Computed values

HISS predicts that strontium replacing hafnium (SrHf) in monoclinic hafnium oxide [P2_1/c] (spin magnetic moments of 2 and 1 μB in charge states +2 and +1, respectively, metastable in charge state +2) has a ΔQ (+2/+1) of 3.70 amu^½ Å and a maximum ionic displacement between the +2 and +1 charge states of 0.17 Å.
DD-r²SCAN gives a substitutional selenium dopant (SeGe) in diamond-cubic germanium (overall spin moment 1 μB when the defect charge is +1, 0 μB when it is 0) a ΔQ (+1/0) of 0.42 amu^½ Å and a maximum ionic displacement between the +1 and 0 charge states of 0.01 Å.
r2SCAN predicts that a tin–sulfur defect pair (SnSi–SSi) in diamond cubic silicon [Fd-3m] (overall spin moment 1 μB when the defect charge is +1, 0 μB when it is 0) has a ΔQ (+1/0) of 0.33 amu^½ Å and a maximum ionic displacement between the +1 and 0 charge states of 0.02 Å.
DD-r²SCAN predicts that carbon replacing nitrogen (CN) in wurtzite aluminum nitride [P6_3mc] (spin magnetic moments of 0 and 1 μB in charge states +5 and +4, respectively, metastable in charge state +4) (remark: it has rearranged away from the named sites; an unsure charge correction) has a ΔQ (+5/+4) of 2.42 amu^½ Å and a maximum ionic displacement between the +5 and +4 charge states of 0.29 Å.
DD-r²SCAN predicts that Cr on Al's site in alpha-Al2O3 [R-3c] (net spin 4 μB at charge -1 and 5 μB at charge -2) has a ΔQ (-1/-2) of 3.32 amu^½ Å and a maximum ionic displacement between the -1 and -2 charge states of 0.40 Å.
HSE06 predicts that nickel replacing gallium (NiGa) in β-gallium oxide [C2/m] (6-fold O-coordinated Ga site, mean distance 2.00 Å, total magnetic moment 1 μB for q = 0 and 2 μB for q = -1) has a ΔQ (0/-1) of 1.94 amu^½ Å and a maximum ionic displacement between the 0 and -1 charge states of 0.17 Å.
DD-r²SCAN predicts that boron at an interstitial site (B(i)) in zinc-blende SiGe (alloy with ordered site occupancy, spin-only moment 1 μ_B at charge state 0, 0 μ_B at charge state -1, higher-energy metastable configuration at charge state 0) (remark: one charge is never the lowest (negative U)) has a ΔQ (0/-1) of 4.45 amu^½ Å and a maximum ionic displacement between the 0 and -1 charge states of 0.47 Å.
DD-r²SCAN gives iridium at an interstitial site (Ir(i)) in wurtzite gallium nitride [P6_3mc] (spin magnetic moments of 0 and 1 μB in charge states +3 and +2, respectively, metastable in charge state +2) (remark: one charge is never the lowest (negative U)) a ΔQ (+3/+2) of 3.05 amu^½ Å and a maximum ionic displacement between the +3 and +2 charge states of 0.24 Å.
HISS predicts that a vacancy–lithium defect pair (VO–LiZn) in InGaZnO4 (IGZO) [P2/m] (cation-ordered structure, O site coordinated by 3 In + 1 Zn (mean distance 2.12 Å), total magnetic moment 1 μB for q = 0 and 0 μB for q = -1) (remark: one charge is never the lowest (negative U)) has a ΔQ (0/-1) of 3.82 amu^½ Å and a maximum ionic displacement between the 0 and -1 charge states of 0.20 Å.
r2SCAN gives a vacancy–fluorine defect pair (VSi–FC) in 4H-silicon carbide (hexagonal (h) Si site and quasicubic (k) C site, spin moment 2 μB (q = +1) and 1 μB (q = 0), metastable at q = 0) a ΔQ (+1/0) of 0.78 amu^½ Å and a maximum ionic displacement between the +1 and 0 charge states of 0.06 Å.
HSE06 predicts that tellurium replacing oxygen (TeO) in α-quartz silica (spin magnetic moments of 2 and 1 μB in charge states +2 and +1, respectively, metastable in charge state +2) has a ΔQ (+2/+1) of 8.97 amu^½ Å and a maximum ionic displacement between the +2 and +1 charge states of 1.12 Å.
HSE06 gives Ti on Si's site in β-Si3N4 [P63/m] (net spin 1 μB at charge -1 and 2 μB at charge -2) a ΔQ (-1/-2) of 1.70 amu^½ Å and a maximum ionic displacement between the -1 and -2 charge states of 0.19 Å.
r2SCAN gives manganese replacing lanthanum (MnLa) in hexagonal lanthanum oxide [P-3m1] (overall spin moment 2 μB when the defect charge is +2, 3 μB when it is +1) (remark: one charge is never the lowest (negative U)) a ΔQ (+2/+1) of 2.98 amu^½ Å and a maximum ionic displacement between the +2 and +1 charge states of 0.25 Å.
HSE06 predicts that the H interstitial near the interfaces of a Hf0.5Zr0.5O2/SiO2/Si(001) gate stack (1.4 Å into the amorphous Hf0.5Zr0.5O2 from interface 3, the second interface of SiO2 with Hf0.5Zr0.5O2, bonded to 1 O at charge +1, bonded to 2 Hf + 1 Zr at charge -1) (remark: one site in one model; includes a wider rearrangement of the stack; its depth differs with its charge; this method missed its lab check; includes rebonding) has a ΔQ (+1/-1) of 10.2 amu^½ Å.
HSE06 predicts that phosphorus replacing oxygen (PO) in MgO (magnesium oxide) [Fm-3m] (overall spin moment 1 μB when the defect charge is +2, 2 μB when it is +1) (remark: one charge is never the lowest (negative U)) has a ΔQ (+2/+1) of 5.01 amu^½ Å and a maximum ionic displacement between the +2 and +1 charge states of 0.75 Å.
r2SCAN predicts that a vacancy of Ga in CuAu-I ordered InGaAs2 [P-4m2] (net spin 1 μB at charge -2 and 0 μB at charge -3) (remark: one charge would lose its carrier to a band) has a ΔQ (-2/-3) of 2.42 amu^½ Å and a maximum ionic displacement between the -2 and -3 charge states of 0.13 Å.